First-principles data

Ag2 As2 Ga4 S1 Se3 (C2) was studied in DFT (PBEsol), where its mean separation ⟨d⟩ between selenium and its 4 closest neighbors equals 2.529 Å and its mean separation ⟨d⟩ between sulfur and its 4 closest neighbors equals 2.405 Å.
Mg2 S4 Se1 Te1 Zn4 (Cm) was studied in r2SCAN meta-GGA, where its mean separation ⟨d⟩ between selenium and its 4 closest neighbors equals 2.477 Å and its mean separation ⟨d⟩ between sulfur and its 4 closest neighbors equals 2.405 Å.
Hg8 S1 Se3 Te4 (C2) was studied in r2SCAN meta-GGA, where its mean separation ⟨d⟩ between selenium and its 4 closest neighbors equals 2.694 Å and its mean separation ⟨d⟩ between sulfur and its 4 closest neighbors equals 2.602 Å.
Hg1 S3 Se1 Te1 Zn4 (Pm) was studied in DFT (PBEsol), where its mean separation ⟨d⟩ between selenium and its 4 closest neighbors equals 2.449 Å and its mean separation ⟨d⟩ between sulfur and its 4 closest neighbors equals 2.378 Å.
Within r2SCAN meta-GGA, Cu4 In4 S7 Se1 (Imm2) is found to have a mean separation ⟨d⟩ between selenium and its 4 closest neighbors of 2.509 Å.
Within HSE06 hybrid DFT, Ag4 S1 Se1 Si2 Te4 (Cm) is found to have a mean separation ⟨d⟩ between selenium and its 4 closest neighbors of 2.555 Å and a mean separation ⟨d⟩ between sulfur and its 4 closest neighbors of 2.446 Å.
S3 Se1 V3 (Cm) was studied in r2SCAN meta-GGA, where its mean separation ⟨d⟩ between selenium and its 4 closest neighbors equals 2.578 Å and its mean separation ⟨d⟩ between sulfur and its 4 closest neighbors equals 2.422 Å.
Within r2SCAN meta-GGA, Cd1 S3 Se1 Te1 Zn4 (C2) is found to have a mean separation ⟨d⟩ between selenium and its 4 closest neighbors of 2.458 Å and a mean separation ⟨d⟩ between sulfur and its 4 closest neighbors of 2.397 Å.
Cu2 Ge1 Se3 Te1 Zn1 (P1) was studied in r2SCAN meta-GGA, where its mean separation ⟨d⟩ between selenium and its 4 closest neighbors equals 2.432 Å.
Within HSE06 hybrid DFT, Cu2 Mg1 S2 Se1 Si1 Te1 (Cm) is found to have a mean separation ⟨d⟩ between selenium and its 4 closest neighbors of 2.446 Å and a mean separation ⟨d⟩ between tellurium and its 4 closest neighbors of 2.600 Å.
Within DFT (PBEsol), Hg1 Mg2 S3 Se1 Zn1 (Cm) is found to have a mean separation ⟨d⟩ between selenium and its 4 closest neighbors of 2.544 Å and a mean separation ⟨d⟩ between sulfur and its 4 closest neighbors of 2.446 Å.
Be3 S2 Se1 (C2/m) was studied in HSE06+D3, where its mean separation ⟨d⟩ between selenium and its 4 closest neighbors equals 2.233 Å and its mean separation ⟨d⟩ between sulfur and its 4 closest neighbors equals 2.102 Å.